Simulation summary

crystal, symmetry, system, functional, remark, result
antipolar orthorhombic (Pbca) Hf0.5Zr0.5O2 with Al on 12.5% of the cation sites and Ta on 12.5% of the cation sites, -, "stress-free, one quasi-random Hf12Zr12Al4Ta4O64 cell", r2SCAN+rVV10, -, average QTAIM atomic charge of Al 2.60 e; average QTAIM atomic charge of Hf 2.73 e; average QTAIM atomic charge of Zr 2.69 e; average QTAIM atomic charge of Ta 3.03 e; average QTAIM atomic charge of O -1.37 e
Σ5 (110)/(7-10)[001] asymmetric tilt grain boundary in diamond-cubic Si, -, -, r²SCAN, -, "r_void,max (void center to nearest nucleus) 2.55 Å"
gaseous SnH3(NMe2), -, name: (dimethylamido)trihydridotin, ωB97M-V without VV10//ωB97X-D3(BJ), -, μ 0.40 D
Cl_Mo at the (112)[11̄0] symmetric tilt grain boundary in C11b MoSi₂, -, one solute atom per 0.82 nm², r²SCAN, not checked against measurements; the solute relaxes over 1 Å off that site, "ΔE_seg for the lowest-energy segregation site, bulk MoSi₂ substitutional reference (negative = attractive) -2.13 eV"
HfO₂:Sc (12.5 cat%) in the monoclinic P21/c phase with compensating V_O on 3.12% of sites, -, "clamped to the polar phase's (001) plane at -2% biaxial strain, in its own lowest orientation, one quasi-random Hf28Sc4O62 cell", r2SCAN+rVV10, -, mass per unit volume 9.627 g/cc; effective polar-mode frequency 367 cm-1
otherwise clean In0.25Ga0.75N(10-10), -, "reaction CH3* + H* → CH4(g) (recombinative desorption) at two bonded surface atoms (Ga-CH3 and N-H), 1.39 nm² cell", r2SCAN+rVV10, one random arrangement of the alloy, QTAIM (Bader) charge of the reacting Ga atom at the transition state 1.63 e; QTAIM (Bader) charge of the reacting N atom at the transition state -1.57 e; QTAIM (Bader) charge of the reacting H atom at the transition state 0.34 e; QTAIM (Bader) charge of the reacting C atom at the transition state -0.45 e
MoCl4 adsorbed on Mo(111), -, -, optB88-vdW//rev-vdW-DF2, "the same calculation in rev-vdW-DF2 missed its lab check; some starts fell apart, so it may be short-lived", "E_ad (negative = bound) -5.66 eV; E_form (ref. Mo(s), HCl(g), H₂(g)) -6.46 eV"
amorphous TiO2 with 4.1 OH per nm², -, "reaction O-H* + MoO2Cl2 → O-MoO2Cl* + HCl at a full inhibitor layer of butanethiol (bound by BuSH + OH* → C4H9S* + H2O; 2.7 per nm²), 1.46 nm² cell", r2SCAN+rVV10, not checked against measurements; one patch of a glass that a learned potential made, "final-state energy with products adsorbed, relative to reactants at infinite separation -0.61 eV"
amorphous InGaZnO4 (cooled at 270 K/ps), -, "O atom (bonded to 3 Ga and 1 Zn at 1.91 to 2.12 Å), defect-free, quenched sample 8", r2SCAN with semicore states, such values missed their lab check; a learned potential made the glass, electric quadrupole coupling constant C_Q of the O-17 nucleus -3.24 MHz
amorphous In-Zn oxide (In:Zn = 1:3), -, "O atom (bonded to 1 In and 3 Zn; 3.07 Å from the defect) at an O vacancy (charge 0; the missing O was bonded to 2 In and 2 Zn; nearest metals Zn at 1.6 Å, In at 2.0 Å, Zn at 2.2 Å, In at 2.6 Å and Zn at 2.7 Å)", HSE06 on r2SCAN geometries, such values missed their lab check; a learned potential made the glass; it may ionize in a larger cell, electric quadrupole coupling constant C_Q of the O-17 nucleus 1.10 MHz
antipolar orthorhombic (Pbca) Hf0.5Zr0.5O2 with Dy on 18.8% of the cation sites and compensating vacancies on 4.69% of the O sites, -, "stress-free, one quasi-random Hf13Zr13Dy6O61 cell", r2SCAN+rVV10, the antipolar phase is strongly distorted; a more distorted form of the stress-free antipolar phase is lower, unit-cell volume per cation site 34.31 Å^3
monoclinic HfO2, P21/c, "interstitial O, charge +1, spin 1/2, about C1 symmetry, nucleus: Hf with 8 O at 2.04 to 2.77 Å, 2.77 Å from the atom with the most spin", DD-PBE0 on HSE06 geometries, -, Voronoi spin population of the atom -0.003 electrons
O₃ adsorbed on a (111) rhodium surface already carrying 1.3 acetylacetonate groups per square nanometer, -, "1.57 nm² cell, acac: acetylacetonate", rev-vdW-DF2, "an adsorbed state may be short-lived; only a state on top of the layer, and a chemisorbed one may have been missed; it may split as it lands", "q_Bader(ads) -0.35 e; work function change upon adsorption, ΔΦ 0.75 eV; maximum harmonic vibrational wavenumber of the adsorbate 1065 cm-1"
ZnO, "P6₃mc, #186", "wurtzite structure, in tension along [0001], other stresses relaxed", r²SCAN, -, strain energy at 15% tensile strain 140.0 meV per atom; strain energy at 16.6% tensile strain 170.0 meV per atom; strain energy at 17.5% tensile strain 187.5 meV per atom; strain energy at 18.1% tensile strain 199.2 meV per atom; strain energy at 18.8% tensile strain 210.1 meV per atom; strain energy at 20% tensile strain 216.3 meV per atom
"MoNF_ads + H_ads → MoN_ads + HF_ads on Mo₂N(001) (β phase, Mo/N-terminated)", -, -, rev-vdW-DF2, this method puts whole depositions too far uphill, Δ_rE for separately adsorbed species 2.15 eV
α-Al2O3, R-3c, "N on O's site next to a vacancy of O, charge +1, atom: O with 4 Al at 1.88 to 2.05 Å, 2.5 Å from the defect", PBEsol ΔSCF on r2SCAN geometries, such values missed their lab check, O 1s BE shift vs. pristine crystal 0.57 eV